Simulation summary

rubidium tin oxide Rb2Sn2O3 [I213, #199]; r2SCAN+rVV10; bulk modulus K: 28 GPa
Be4GaO4N [Imm2]; r²SCAN; bulk modulus K: 206 GPa
BaCd4S3Se2 [P-4m2, #115]; r2SCAN+rVV10; bulk modulus K: 56 GPa
La3ThSi8 [P-4m2]; r²SCAN; bulk modulus K: 88 GPa